Computed values

LaTiPt2Zn [I-4m2], (100) surface, 8.1 Å film by r2SCAN → density of states within about 0.2 eV of the Fermi level 1.052 states/eV per atom
Co4Cu3 [R-3m], (11-20) surface, 3.7 Å film by PBEsol → density of states within about 0.2 eV of the Fermi level 0.850 states/eV per atom, spin polarisation near the Fermi level -61.21 %, largest spin moment on one atom 1.885 μB
Zr4Al [I4/m] by r2SCAN → density of states within about 0.2 eV of the Fermi level 1.191 states/eV per atom
tetragonal Ru-Pt compound RuPt5 [P4/mmm], (1 1 0) surface, film thickness 3.9 Å by PBEsol (remark: doubtful) → density of states within about 0.2 eV of the Fermi level 1.473 states/eV per atom
tetragonal Hf-Ti-Nb-Sn compound HfTiNbSn [P4mm], (1 1 0) surface, film thickness 9.9 Å by PBEsol → density of states within about 0.2 eV of the Fermi level 0.964 states/eV per atom
hexagonal Ce-Pt-In compound CePtIn [P-62m], (10-10) surface, film thickness 13.0 Å by HSE06 → density of states within about 0.2 eV of the Fermi level 0.818 states/eV per atom
orthorhombic Y-Sc-Ir compound YScIr [Pnma], (0 0 1) surface, film thickness 12.8 Å by r2SCAN+rVV10 → density of states within about 0.2 eV of the Fermi level 0.881 states/eV per atom
cubic Mn-Rh-Ga compound MnRh2Ga [Fm-3m], (1 1 0) surface, film thickness 4.2 Å by PBEsol (remark: doubtful) → density of states within about 0.2 eV of the Fermi level 1.040 states/eV per atom
rhombohedral platinum palladium germanide Pt2PdGe4 [R-3m], (11-20) surface, film thickness 9.9 Å by PBEsol → density of states within about 0.2 eV of the Fermi level 0.414 states/eV per atom
tetragonal yttrium vanadium germanide YVGe [P4/nmm], (1 0 0) surface, film thickness 9.6 Å by PBEsol → density of states within about 0.2 eV of the Fermi level 0.889 states/eV per atom, largest spin moment on one atom 0.000 μB
tetragonal CN3Nb2Ti2 [P4/mmm], (1 1 0) surface, film thickness 8.6 Å by HISS → density of states within about 0.2 eV of the Fermi level 0.293 states/eV per atom
trigonal palladium fluoride PdF3 [P321], (10-10) surface, film thickness 15.6 Å by r2SCAN → density of states within about 0.2 eV of the Fermi level 0.425 states/eV per atom
monoclinic V-Mo compound V5Mo7 [C2/m], (1 0 0) surface, film thickness 19.4 Å by AM05 → density of states within about 0.2 eV of the Fermi level 0.748 states/eV per atom
trigonal Ir-Rh compound Ir2Rh [P-3m1], (0001) surface, film thickness 6.6 Å by r2SCAN → density of states within about 0.2 eV of the Fermi level 1.337 states/eV per atom
La2CoPtGe4 [Amm2], (110) surface, 6.1 Å film by HSE12s → density of states within about 0.2 eV of the Fermi level 0.314 states/eV per atom
tetragonal Ru-Pt-Ni-Al compound Ru2PtNiAl4 [P4/mmm] by HSE12 → density of states within about 0.2 eV of the Fermi level 0.181 states/eV per atom
rhombohedral Ru-Ir-Co compound Ru2IrCo4 [R3m] by optPBE-vdW → density of states within about 0.2 eV of the Fermi level 1.317 states/eV per atom, spin polarisation near the Fermi level -25.11 %, largest spin moment on one atom 1.514 μB
Ti5In2Sn [I4/mmm], (100) surface, 4.1 Å film by PBEsol → density of states within about 0.2 eV of the Fermi level 1.535 states/eV per atom
SrRhGa [P4/nmm], (100) surface, 17.4 Å film by r2SCAN+SOC → density of states within about 0.2 eV of the Fermi level 0.462 states/eV per atom
orthorhombic Sr-Pd compound Sr2Pd3 [Cmce], (1 1 0) surface, film thickness 9.7 Å by HSE06 → density of states within about 0.2 eV of the Fermi level 0.257 states/eV per atom
tetragonal Mg-La-Zn-In compound MgLaZn2In [I-4m2], (1 0 0) surface, film thickness 4.4 Å by MS0 → density of states within about 0.2 eV of the Fermi level 0.990 states/eV per atom
hexagonal Sr-Pd-Ga compound SrPd2Ga [P6_3/mmc], (10-10) surface, film thickness 7.5 Å by HSEsol (remark: doubtful) → density of states within about 0.2 eV of the Fermi level 0.226 states/eV per atom
monoclinic Ni-Au-Sn compound NiAu2Sn4 [C2/m], (0 0 1) surface, film thickness 11.5 Å by PBEsol → density of states within about 0.2 eV of the Fermi level 0.428 states/eV per atom
tetragonal dysprosium copper arsenide DyCuAs2 [P4/nmm] by HSE06 (remark: doubtful) → density of states within about 0.2 eV of the Fermi level 0.188 states/eV per atom